DFT results

Nb atom at the [1$\bar{2}$10]-axis symmetric tilt grain boundary on the (10$\bar{1}$1) plane of hcp Ru, one solute atom per 0.66 nm²
functional: DFT (PBEsol)
remark: the same calculation in r2SCAN missed its lab check
solute segregation energy to the lowest-energy site from a substitutional site in bulk Ru (negative if bound): -0.42 eV